Calculated properties

[LDA] In₂SiO [R-3m]: ΔE_f = -0.5 eV atom⁻¹
[HSE06] In₃Ga₃N₂P₂As₂ [P1]: ΔE_f = -0.2 eV atom⁻¹
[r2SCAN] CsAgCaTe₂ [I-4m2]: ΔE_f = -1.2 eV atom⁻¹
[r2SCAN+rVV10] Ta₂Co₃Ru₃ [Fmmm] (remark: doubtful: it includes the strain energy of another functional's geometry): ΔE_f = -0.1 eV atom⁻¹
[rSCAN] Zr2Sn2PtS10 [P-3m1] (remark: doubtful: it includes the strain energy of another functional's geometry): ΔE_f = -1.0 eV atom⁻¹
[r2SCAN+rVV10] GaAlB₂N₄ [R3m] (remark: doubtful: it includes the strain energy of another functional's geometry): ΔE_f = -0.9 eV atom⁻¹
[PET-OMat-S (machine-learned potential)] Ru4RhAl5 [P4/mmm]: ΔE_f = -0.7 eV atom⁻¹
[rMS-RPBEl] BaSrCa₂Li [P4/mmm]: ΔE_f = 0.1 eV atom⁻¹
[PBEsol] Sr₈RuPt₃ [Pm-3m]: ΔE_f = -0.3 eV atom⁻¹
[LDA] VBiTe [Pmn2₁] (remark: not the ground state): ΔE_f = 0.0 eV atom⁻¹
[LAK] Ti₃Cu₂Zn [P4/mmm] (remark: doubtful: it includes the strain energy of another functional's geometry): ΔE_f = -0.1 eV atom⁻¹
[LDA] CsRbSrTe₂O₈ [R3m] (remark: doubtful: it includes the strain energy of another functional's geometry): ΔE_f = -1.8 eV atom⁻¹
[r2SCAN] RbLiGeF₆ [P312]: ΔE_f = -3.0 eV atom⁻¹
[HSE06] Zr₂AgAs₄ [P-4m2]: ΔE_f = -0.8 eV atom⁻¹
[vdW-DF-cx] RuIr₃ [Pm-3m]: ΔE_f = 0.0 eV atom⁻¹
[r2SCAN] LiFeTi₂O₆ [R3] (remark: not the ground state): ΔE_f = -2.8 eV atom⁻¹